BaAg2VSe3S [P1] by HSE → calculated least direct gap 0.10 eV
Hf7B6CN2 [Cmmm] by r²SCAN → colour CIELAB (L*) 74, colour CIELAB (a*) 2, colour CIELAB (b*) -4, colour CIELAB (C*) 4
V2Ir2Pd intermetallic [P4/mbm] by r²SCAN → states at the Fermi level 0.76 per eV per atom
ZrAuAl intermetallic [P63mc] by r²SCAN → nearest neighbours (Au–Al) 2.60 Å, nearest neighbours (Zr–Au) 2.84 Å